DFT results

Compound  System  Theory  Remark  Result
clean CoSi2(111) with the surface stacking sequence Si/Co/Si  Cl atom (bonded to Si and Co of the surface) of reacted WCl5 (split into Cl2W (on Co and Si), 2 × Cl (on Si) and Cl (on Co and Si)), coverage 0.91 per nm²  r2SCAN ΔSCF on r2SCAN+rVV10 geometries  not checked against measurements; other products may be lower  BE(Cl 2p3/2) + Φ(adsorbate-free surface) − BE(Cl 2p3/2, Cl bonded to H in HCl gas) -3.48 eV; Cl 2p3/2 BE shift, initial-state part (adsorbate-free surface WF added, reference: Cl bonded to H in gas-phase HCl) 0.71 eV; Cl 2p3/2 BE shift due to final-state effects, referenced to Cl bound to H in HCl vapor (WF of the adsorbate-free surface added to the BE) -4.19 eV
hydroxylated (-111) surface of monoclinic HfO2 with 2.3 terminal and 2.3 bridging OH groups per nm²  Cl atom (in Cl3Hf; bonded to Hf) of reacted HfCl4 (split into Cl3Hf (on Hf and O) and Cl (on Hf)), coverage 0.76 per nm²  PBEsol ΔSCF on r2SCAN+rVV10 geometries  not checked against measurements; other products may be lower  Cl 2p3/2 core-level shift (CLS) from the line of Cl bound to Hf in gas-phase HfCl4 -2.71 eV
am-SiO2 with a surface concentration of 4.1 Si-CH3 moieties per nm²  Cl atom (bonded to Ta; Cl-Ta 2.25 Å) of intact adsorbed TaCl5, coverage 0.69 per nm²  HSE06 ΔSCF on r2SCAN+rVV10 geometries  not checked against measurements; one small patch, and a learned potential made the glass  ΔEb(Cl 2p3/2) relative to the Ta-bound Cl site in an isolated TaCl5 molecule (2.27 Å from its non-H neighbor) -1.34 eV
hydroxylated α-Al2O3(0001), with 15.3 bridging OH per nm²  Cl atom (no bond to the surface; accepting 3 H bonds from O) of reacted HCl (split into Cl (with no bond to the surface) and H (on O)), coverage 0.73 per nm²  PBEsol ΔSCF on r2SCAN+rVV10 geometries  not checked against measurements; other products may be lower  Cl 2p3/2 core-level shift (CLS) from the line of Cl bound to H in gas-phase HCl -5.44 eV